{"formula": "bare W(110) surface", "case": "surface W atom (bonded to 10 W, and to Si of the adsorbate; level with the adsorbate-free surface's top heavy atom; one of 2 alike) beside the adsorbed product of the step SiH2* → SiH* + H* (earlier: SiH4 dissociates at its bond to H, then the fragment gives H to the face), coverage 0.88 per nm²", "xc": "r2SCAN ΔSCF on r2SCAN+rVV10 geometries", "remark": "its lab check passed, but had no case like this; the product may have lower forms", "binding energy of the W 4f7/2 photoemission line (zero at the Fermi level, calibrated using one measured line) [eV]": 31.04, "W 4f7/2 chemical shift referenced to the substrate's own W 4f7/2 line [eV]": -0.36, "W 4f7/2 XPS shift due to initial-state effects, measured from the substrate's own peak [eV]": -0.25, "final-state component of the W 4f7/2 CLS (referenced to the substrate line) [eV]": -0.11}